Calculated properties

a free-standing (100) film of 7 cation layers cut from rock salt (Fm-3m) MgO, 3×3 cell, bare, doped with 1 Be for Mg per 79 Å² cell, dopants in the middle layers; r2SCAN+rVV10 (remark: not checked against measurements); average effective coordination number of Be: 3.0; ⟨d_bond⟩ of Be: 1.684 Å; average Bader charge on the beryllium atoms: 1.75 e; avg. bond-vector change (far from dopants): 0.01 Å